{"formula": "Ta on Zr's site in amorphous ZrB2", "case": "mean over sites", "xc": "RPBE on r2SCAN geometries", "remark": "not checked against measurements; a learned potential made the glass; sites were chosen for an easy hop of the host's atom", "hopping barrier to a neighbouring vacant Zr site [eV]": 2.14}
{"formula": "substitutional phosphorus on an zirconium site in a-Ru₅₀Zr₅₀", "case": "site average", "xc": "PBEsol on r2SCAN geometries", "remark": "not checked against measurements; a learned potential made the glass; only 1 site gave a value; sites were chosen for an easy hop of the host's atom", "hopping barrier to a neighbouring vacant Zr site [eV]": 0.13}
{"formula": "substitutional indium on an zirconium site in a-Zr₄₁Si₁₁N₄₈", "case": "site average", "xc": "PBEsol on r2SCAN geometries", "remark": "not checked against measurements; a learned potential made the glass; other atoms move most in some hops; sites were chosen for an easy hop of the host's atom", "hopping barrier to a neighbouring vacant Zr site [eV]": 0.69}